{"compound": "amorphous In-Ga oxide (In:Ga = 2:1)", "system": "O atom (neighbours In at 2.09 Å (which has 4 O), In at 2.11 Å (6 O), In at 2.29 Å (5 O), In at 2.49 Å (7 O); 2.86 Å from the defect) at an O vacancy holding two H (charge 0; as two H on metals; the missing O was bonded to 2 In and 2 Ga; nearest metals In at 1.9 Å, Ga at 2.1 Å, In at 2.1 Å, Ga at 2.9 Å and Ga at 3.4 Å)", "method": "LAK on r2SCAN geometries", "remark": "such values missed their lab check; a learned potential made the glass; includes a lasting rearrangement of the glass", "¹⁷O quadrupole coupling constant (C_Q) [MHz]": 1.98, "EFG asymmetry parameter η": 0.12}
{"compound": "amorphous multicomponent oxide with In, Ga and Zn cations in a mole ratio of 2:1:2", "system": "O atom (bonded to 2 In, 1 Ga and 1 Zn; 2.76 Å from the defect) at interstitial H (charge -1; as a hydroxyl; nearest metals Zn at 2.6 Å, Zn at 2.7 Å, In at 2.7 Å, Ga at 3.0 Å and Zn at 3.2 Å)", "method": "HSE06 on r2SCAN geometries", "remark": "such values missed their lab check; a learned potential made the glass; it may ionize in a larger cell; metals trap two of the electrons, and in HSE06 such forms are almost never as stable as charge +1; includes a lasting rearrangement of the glass", "¹⁷O quadrupole coupling constant (C_Q) [MHz]": 2.38}
{"compound": "a-Ga-Zn-O (cation ratio Ga:Zn = 2:1)", "system": "O atom (bonded to 2 Ga and 1 Zn; 3.87 Å from the defect) at interstitial H (charge -1; as a hydroxyl; nearest metals Ga at 2.5 Å, Ga at 2.7 Å, Ga at 3.1 Å, Ga at 3.3 Å and Ga at 3.3 Å)", "method": "HSE06 on r2SCAN geometries", "remark": "such values missed their lab check; a learned potential made the glass; metals trap two of the electrons; includes a lasting rearrangement of the glass", "¹⁷O quadrupole coupling constant (C_Q) [MHz]": 6.41}
{"compound": "a-Ga2O3", "system": "O atom (bonded to 3 Ga; 3.12 Å from the defect) at an O vacancy (charge 0; the missing O was bonded to 3 Ga; nearest metals Ga at 1.5 Å, Ga at 1.6 Å, Ga at 2.1 Å, Ga at 3.2 Å and Ga at 3.4 Å)", "method": "r2SCAN", "remark": "such values missed their lab check; a learned potential made the glass", "¹⁷O quadrupole coupling constant (C_Q) [MHz]": 5.06, "EFG asymmetry parameter η": 0.39}
{"compound": "a-In-Zn-O (cation ratio In:Zn = 1:5)", "system": "O atom (bonded to 1 In and 2 Zn; 3.71 Å from the defect) at an O vacancy holding one H (charge +1; as H on metal; the missing O was bonded to 4 Zn; nearest metals Zn at 1.9 Å, Zn at 1.9 Å, Zn at 2.1 Å, Zn at 2.6 Å and Zn at 3.2 Å)", "method": "r2SCAN", "remark": "such values missed their lab check; a learned potential made the glass", "¹⁷O quadrupole coupling constant (C_Q) [MHz]": -3.69, "EFG asymmetry parameter η": 0.65}
{"compound": "amorphous multicomponent oxide with In, Ga and Zn cations in a mole ratio of 1:3:6", "system": "O atom (bonded to 1 Ga and 2 Zn; 3.03 Å from the defect) at an O vacancy with one H 4.2 Å away (charge -1; as H on metal; the missing O was bonded to 1 Ga and 3 Zn; the metals nearest to the vacant site are Zn at 1.4 Å, Zn at 1.4 Å, Zn at 1.6 Å, Zn at 3.4 Å and Zn at 3.4 Å)", "method": "r2SCAN", "remark": "such values missed their lab check; a learned potential made the glass; metals trap two of the electrons, and in HSE06 such forms are almost never as stable as charge +1", "¹⁷O quadrupole coupling constant (C_Q) [MHz]": 5.33, "EFG asymmetry parameter η": 0.26}
{"compound": "amorphous multicomponent oxide with In, Ga and Zn cations in a mole ratio of 1:4:1", "system": "O atom (bonded to 1 In, 2 Ga and 1 Zn at 1.92 to 2.28 Å), pristine structure from quench run 7", "method": "r2SCAN", "remark": "such values missed their lab check; a learned potential made the glass; the sign means little, as η is near 1", "¹⁷O quadrupole coupling constant (C_Q) [MHz]": -2.25, "EFG asymmetry parameter η": 0.98}
{"compound": "amorphous multicomponent oxide with In, Ga and Zn cations in a mole ratio of 2:1:1", "system": "O atom (bonded to 3 In and 1 Ga; 3.24 Å from the defect) at an O vacancy holding one H (charge +1; as H on metal; the missing O was bonded to 3 In and 1 Zn; nearest metals In at 2.0 Å, Zn at 2.0 Å, In at 2.3 Å, In at 2.4 Å and Ga at 3.2 Å)", "method": "LAK on r2SCAN geometries", "remark": "such values missed their lab check; a learned potential made the glass", "¹⁷O quadrupole coupling constant (C_Q) [MHz]": -1.73}
{"compound": "amorphous Ga-Zn oxide (Ga:Zn = 5:1)", "system": "O atom (bonded to 2 Ga and 1 Zn at 1.84 to 1.96 Å), defect-free, quenched sample 6", "method": "r2SCAN", "remark": "such values missed their lab check; a learned potential made the glass", "¹⁷O quadrupole coupling constant (C_Q) [MHz]": 3.77, "EFG asymmetry parameter η": 0.49}
{"compound": "a-Ga-Zn-O (cation ratio Ga:Zn = 1:2)", "system": "O atom (bonded to 4 Zn; 2.96 Å from the defect) at an O vacancy (charge +2; the missing O was bonded to 4 Zn; nearest metals Zn at 1.9 Å, Zn at 2.1 Å, Zn at 2.4 Å, Zn at 3.0 Å and Zn at 3.3 Å)", "method": "HSE06 on r2SCAN geometries", "remark": "such values missed their lab check; a learned potential made the glass; the sign means little, as η is near 1", "¹⁷O quadrupole coupling constant (C_Q) [MHz]": -0.84}
{"compound": "amorphous multicomponent oxide with In, Ga and Zn cations in a mole ratio of 4:1:1", "system": "O atom (bonded to 4 In at 2.13 to 2.40 Å), pristine structure from quench run 6", "method": "r2SCAN", "remark": "such values missed their lab check; a learned potential made the glass", "¹⁷O quadrupole coupling constant (C_Q) [MHz]": -1.71, "EFG asymmetry parameter η": 0.84}
{"compound": "amorphous In-Ga-Zn oxide (In:Ga:Zn = 1:2:1)", "system": "O atom (bonded to 2 In, 1 Ga and 1 Zn at 1.86 to 2.35 Å), defect-free, quenched sample 6", "method": "HSE06 on r2SCAN geometries", "remark": "such values missed their lab check; a learned potential made the glass", "¹⁷O quadrupole coupling constant (C_Q) [MHz]": -3.60}
{"compound": "amorphous In-Ga oxide (In:Ga = 1:5)", "system": "O atom (bonded to 1 In and 2 Ga; 1.97 Å from the defect) at an O vacancy (charge +2; the missing O was bonded to 3 Ga; nearest metals Ga at 2.1 Å, Ga at 2.3 Å, Ga at 2.7 Å, Ga at 2.7 Å and Ga at 3.8 Å)", "method": "HSE06 on r2SCAN geometries", "remark": "such values missed their lab check; a learned potential made the glass", "¹⁷O quadrupole coupling constant (C_Q) [MHz]": 5.22}
{"compound": "a-Ga-Zn-O (cation ratio Ga:Zn = 1:5)", "system": "O atom (bonded to 1 Ga and 2 Zn; to 1 Ga and 3 Zn without the defect; 3.72 Å from the defect) at interstitial H (charge +1; as a hydroxyl; nearest metals Zn at 2.3 Å, Zn at 2.3 Å, Zn at 2.4 Å, Zn at 2.6 Å and Zn at 2.9 Å)", "method": "HSE06 on r2SCAN geometries", "remark": "such values missed their lab check; a learned potential made the glass", "¹⁷O quadrupole coupling constant (C_Q) [MHz]": 4.45}
{"compound": "a-In-Zn-O (cation ratio In:Zn = 1:2)", "system": "O atom (neighbours Zn at 1.93 Å (which has 3 O), Zn at 1.96 Å (4 O), Zn at 1.98 Å (4 O), In at 2.25 Å (6 O); 2.52 Å from the defect) at interstitial H (charge -1; as H on metal; nearest metals Zn at 1.9 Å, In at 1.9 Å, Zn at 1.9 Å, Zn at 3.2 Å and Zn at 3.2 Å)", "method": "LAK on r2SCAN geometries", "remark": "such values missed their lab check; a learned potential made the glass; usually not the lowest form at this charge; includes a lasting rearrangement of the glass", "¹⁷O quadrupole coupling constant (C_Q) [MHz]": -1.49, "EFG asymmetry parameter η": 0.26}
{"compound": "amorphous In-Ga-Zn oxide (In:Ga:Zn = 3:2:1)", "system": "O atom (bonded to 4 In; 3.63 Å from the defect) at an O vacancy (charge 0; the missing O was bonded to 3 In and 1 Zn; nearest metals In at 1.9 Å, Zn at 1.9 Å, In at 2.1 Å, In at 3.2 Å and Zn at 3.5 Å)", "method": "LAK on r2SCAN geometries", "remark": "such values missed their lab check; a learned potential made the glass; it may ionize in a larger cell", "¹⁷O quadrupole coupling constant (C_Q) [MHz]": 2.33}